crystal; symmetry; system; functional; E_f [eV]
BaLaPd2Sb2; P-3m1; neutral Pd vacancy, 24-atom cell, from the pure elements; DFT-r2SCAN; 1.14